Computed values

When TlGaPAs (No. 160) is calculated with WC (remark: doubtful: it includes the strain energy of another functional's geometry), the ΔEf is -0.03 eV per atom.